Simulation summary

ωB97M-V//r2SCAN+rVV10 run on SiMe3Cl adsorbed on fluorinated monoclinic ZrO2(001), with 7.5 bridging F per nm², coverage 0.93 per nm², intact (remark: not checked against measurements; at best metastable, as a reacted form is lower in r2SCAN+rVV10) finished: E_ad (negative values indicate attraction to the surface) = -0.85 eV
RPBE//rev-vdW-DF2 run on Al(CH3)2Cl on Al3Ta(110) with Al termination and an Ta precoverage of 17.9 per nm², 1.4 nm² cell (remark: the same calculation in rev-vdW-DF2 missed its lab check on clean surfaces; a bond is so stretched that an adsorbate may be little more than its pieces; an adsorbed state may be short-lived; it may split as it lands) finished: adsorption energy, with more negative values meaning stronger binding = -2.30 eV, change in adsorbate binding energy from the clean surface (positive = weakened, negative = strengthened) = -1.67 eV
rev-vdW-DF2 run on Zn(C2H5)2 on Ir(111) with 1.9 hfac nm⁻² preadsorbed, 1.61 nm² cell, hfac: hexafluoroacetylacetonate (remark: this method missed its lab check on clean surfaces) finished: adsorption energy, with more negative values meaning stronger binding = -1.81 eV
HSE06-D3//r2SCAN+rVV10 run on Hf(NMe2)4 adsorbed on bare amorphous HfO2, coverage 0.84 per nm², intact (remark: not checked against measurements; one small patch, and a learned potential made the glass) finished: E_ad (negative values indicate attraction to the surface) = -3.98 eV